Within transition-state theory on optB88-vdW//r²SCAN+rVV10, tricarbonyl(2,3-dimethylbutadiene)ruthenium adsorbed on F-covered TiN(111) with all sites of the next N plane occupied by F (0.93 nm² supercell) (remark: not checked against measurements) is found to have a 150 °C rate constant for desorption as the intact molecule, as log10(k/s⁻¹) of 10.6, a 250 °C rate constant for desorption as the intact molecule, as log10(k/s⁻¹) of 12.0 and a 350 °C rate constant for desorption as the intact molecule, as log10(k/s⁻¹) of 12.9.
Within transition-state theory on r²SCAN+rVV10, (ethylcyclopentadienyl)(pyrrolyl)ruthenium adsorbed on a full inhibitor layer of (dimethylamino)trimethylsilane (bound by SiMe3(NMe2) + H* → SiC3H9* + C2H7N; 2.8 per nm²) on amorphous SiO2 with 4.1 OH per nm² (1.45 nm² cell) (remark: not checked against measurements; one patch of a glass that a learned potential made; the slab has a lower form; with estimated vibrations) is found to have a 150 °C rate constant for desorption as the intact molecule, as log10(k/s⁻¹) of 11.9.
Bis(diethylamino)silane adsorbed on a full inhibitor layer of butanethiol (bound by BuSH → C4H9S* + ½ H2; 6.1 per nm²) on clean Cu(111) surface (1.48 nm² supercell) was studied in transition-state theory on optB88-vdW//r²SCAN+rVV10 (remark: not checked against measurements; with estimated vibrations), where its 150 °C rate constant for desorption as the intact molecule, as log10(k/s⁻¹) equals 11.8.